When a P4mm BaTiO3(001) slab between two SrO-terminated SrRuO3(001) electrodes held at the same potential (monodomain ferroelectric of 17 cation planes with TiO2 terminations, biaxially strained by -2%, cubic-perovskite-type SrRuO3 epitaxially strained to it, atomically sharp interfaces) is calculated with r²SCAN+rVV10 (remark: not checked against measurements; a band edge is near the Fermi level in r2SCAN+rVV10, so carriers may spill into the film), the zero-field polarization P_z of the local structure in the middle of the film is 34.9 μC cm⁻².
We ran r²SCAN+rVV10 on a polar Pca2_1 Hf0.5Zr0.5O2(111) slab between the (0001) faces of two ruthenium electrodes shorted together (6 cation planes thick, ordered alloy, hcp Ru strained to fit the film, abrupt single-domain model, polarization counted from cubic fluorite, with 1/2 O removed and 1/2 N added for each outermost cation at its top interface, polarized toward the top interface) (remark: not checked against measurements) and found that its polarization along the film normal for the mid-film structure at zero electric field, with respect to cubic fluorite is 30.2 μC cm⁻², its electric displacement at the centre of the film is 29.7 μC cm⁻², its out-of-plane strain ε_zz in the middle of the film (vs. bulk at the same in-plane lattice constants) is 0.1 % and its mean bulk cation–anion polar displacement along the out-of-plane direction is 0.17 Å.
We ran r²SCAN+rVV10 on a wurtzite AlN(0001) film sandwiched between two Pt(001) electrodes under short-circuit boundary conditions (8 cation layers thick, fcc Pt strained to match the film, abrupt interfaces, single domain) (remark: not checked against measurements) and found that its zero-field OOP polarization of the mid-film geometry (layered-hexagonal ref.) is 135.6 μC cm⁻², its electric displacement at the centre of the film is 136.0 μC cm⁻², its out-of-plane strain ε_zz in the middle of the film (vs. bulk at the same in-plane lattice constants) is 0.0 % and its mean bulk cation–anion polar displacement along the out-of-plane direction is 0.59 Å.
We ran r²SCAN+rVV10 on a shorted capacitor of tetragonal (P4mm) PbTiO3 (001) between Rh-ended RhAl(001) electrodes (16 cation planes thick, ending in TiO2 below and PbO above, CsCl-type RhAl strained to fit the film, abrupt single-domain model, polarized away from the top interface) (remark: not checked against measurements; the electrode is strained by up to 7.8%; carriers spilled into the film in r2SCAN+rVV10, so barriers and fields reflect a pinned band edge, not the interface) and found that its zero-field polarization P_z of the local structure in the middle of the film is 72.7 μC cm⁻² and its electric displacement at the centre of the film is 70.4 μC cm⁻².